Computed values

a (11-20)-oriented hexagonal VC surface [P-6m2, hexagonal] (film thickness 7.0 Å) was studied in DFT (PBEsol), where its mean nearest-neighbor separation equals 1.982 Å, its z_max − z_min of the slab's atomic positions equals 5.354 Å and its shortest interatomic distance d_min equals 1.888 Å.